{"compound": "RhPt2", "space_group": "I4/mmm, tetragonal", "method": "r²SCAN+rVV10", "mean atomic volume [A^3/atom]": 15}
{"compound": "Lu2TiO5", "space_group": "Cmcm, orthorhombic", "system": "(110) surface plane", "method": "r²SCAN+rVV10", "remark": "about 0.3 eV more on a face of like energy", "CBM depth below vacuum (semi-local functional) [eV]": 2.66, "semilocal ionization energy [eV]": 6.02}
{"compound": "BaPd5", "space_group": "P6/mmm, hexagonal", "method": "r²SCAN", "formation energy per atom [eV/atom]": -0.4}
{"compound": "YPtAlO5", "space_group": "Pbam, orthorhombic", "method": "r²SCAN", "mass density [g/cm³]": 7.24, "energy above the lowest-energy combination of other phases [meV per atom]": 74, "cohesive energy per atom [eV/atom]": 5.95}
{"compound": "Rb3Li2ZnAsTe2", "space_group": "Pmmn, orthorhombic", "method": "HSE06+D3", "magnetization M [μB per atom]": 0.0}
{"compound": "CrB6O12", "space_group": "R-3, rhombohedral", "method": "r²SCAN+rVV10", "bulk modulus B [GPa]": 28}
{"compound": "Ba5NiBi3", "space_group": "P6_3/mcm, hexagonal", "system": "(11-22) surface plane", "method": "r²SCAN", "work function Φ [eV]": 3.0}
{"compound": "NiPd3S4", "space_group": "P42/m", "system": "interstitial H", "method": "r²SCAN, against HSE06's band edges", "H⁺ interstitial formation energy at the valence band edge [eV]": 0.04}